First-principles data

| crystal | space group | method | volume [Å³/atom] |
|---|---|---|---|
| ScTa2O6 | P321 | r²SCAN | 12 |
| CsK2NpO4 | C2/m | r²SCAN | 20 |
| orthorhombic NiPd$_{14}$Ga | #38 | r²SCAN | 15 |
| tetragonal WMo | #129 | r²SCAN | 16 |
| hexagonal BaZn$_{2}$Al$_{3}$ | #191 | r²SCAN | 21 |
| La2CoF8 | C2/m | r2SCAN+U | 15 |
| cubic Rb$_{2}$HgF$_{6}$ | #225 | r²SCAN | 18 |
| RhCu₂SeS₂ | No. 12 | r²SCAN | 18 |
| cubic La$_{3}$Ni$_{6}$Zn$_{2}$ | #229 | r²SCAN | 17 |
| hexagonal LaNiCu | #187 | r²SCAN | 20 |
| CsNaCdS2 | I-4m2 | r2SCAN+rVV10 | 27 |
| rhombohedral Na$_{2}$Sn(OH)$_{6}$ | #148 | r2SCAN+rVV10 | 9 |